Calculated properties

Q: What does harmonic transition-state theory on optB88-vdW//rev-vdW-DF2 give for CHCO* → CH* + CO* on Ru(10-15) (remark: the same calculation in rev-vdW-DF2 missed its lab check on barriers)?
A: The log10 of the forward rate constant in s⁻¹ at 200 °C is 7.6, the log10 of the forward rate constant in s⁻¹ at 300 °C is 8.7, the log10 of the forward rate constant in s⁻¹ at 400 °C is 9.5 and the log10 of the site-normalized backward rate constant in s⁻¹ at unit coverages, 300 °C is 2.0.